First-principles data

RPBE gives FeRu (Pm-3m, #221) (under biaxial strain of +1% in the (001) plane) a net magnetic moment μ of 0.00 Bohr magnetons per atom.

PBE+U predicts that Rb2LiVO4 (Cmc21, #36) has a net magnetic moment μ of 0.00 Bohr magnetons per atom.

DFT-PBEsol predicts that copper iron selenide (CuFeSe2) (P3m1, #156) (under biaxial strain of +1.5% in the (0001) plane) has a net magnetic moment μ of 0.95 Bohr magnetons per atom.

DFT (LDA) predicts that Pb2ZrRuO6 (P4/mmm, #123) has a net magnetic moment μ of 0.13 Bohr magnetons per atom.